Calculated properties

MgCd$_2$Se$_3$ [#36] by HSE (remark: doubtful: it includes the strain energy of another functional's geometry) -> formation energy referenced to the P63mc phases of CdSe and MgSe 0.801 meV atom⁻¹
SrCaSn4Se6 [C2/m] by HSE03 (remark: doubtful: it includes the strain energy of another functional's geometry) -> formation energy referenced to the Immm phases of CaSn$_2$Se$_3$ and SrSn$_2$Se$_3$ -3.580 meV atom⁻¹
Cu$_2$InGaTe$_2$Se$_2$ [#1] by HSE -> lowest optical phonon frequency at Γ (imaginary shown as negative) 57.39 cm^-1
CuAuGa$_2$S$_4$ [#82] by GGA-PBEsol (remark: without LO-TO splitting) -> highest-frequency Γ mode without LO–TO splitting 359 cm^-1